crystal & space group & method & remark & formation energy [eV per atom] \\
\hline
CdZn$_2$Te$_3$ & Cc & PET-OMat-S (machine-learned potential) & - & -0.47 \\
ZnRh$_2$Pt & I4/mmm & MACE-MPA-0 (machine-learned potential) & - & -0.20 \\
SrAu$_5$ & F$\bar{4}$3m & AM05 & doubtful: it includes the strain energy of another functional's geometry & -0.37 \\
TaTi$_2$SiC$_4$ & P3m1 & revTPSS & doubtful: it includes the strain energy of another functional's geometry & -0.13 \\